First-principles data

Formula & Symmetry & Case & Functional & Remark & Result \\
\hline
monoclinic Zr$_{3}$O$_{3}$N$_{2}$ & Cm, no. 8 & antisite O on the N sublattice, Wyckoff position 2a (0.56, 0, 0.36) & r2SCAN with HSE06 band edges & further charges may be stable & unpaired electrons (charge +1) 0.00; unpaired electrons (charge 0) 1 \\
triclinic GeAt$_{4}$O$_{12}$ & P$\bar{1}$, no. 2 & O interstitial & r2SCAN with HSE06 band edges & - & unpaired electrons (charge +2) 0.00; unpaired electrons (charge +1) 1; unpaired electrons (charge 0) 0.00; unpaired electrons (charge -2) 0.00 \\